First-principles data

Q: What does r2SCAN on HSE06 geometries give for a cobalt atom occupying a gallium lattice site (Co_{Ga}) in GaN (charge +1, spin 5/2, about C3v symmetry)?
A: The net spin magnetization summed over all Co sites is 3.04 electrons, the net spin magnetization summed over all Ga sites is 0.14 electrons and the net spin magnetization summed over all N sites is 1.82 electrons.